r²SCAN predicts that monoclinic As₂P₃SSc₆ in C2/m, monoclinic has a mean Bader atomic volume of scandium of 10.7 Å^3, a mean Bader atomic volume of arsenic of 28.9 Å^3, a mean Bader atomic volume of phosphorus of 27.4 Å^3 and a mean Bader atomic volume of sulfur of 26.0 Å^3.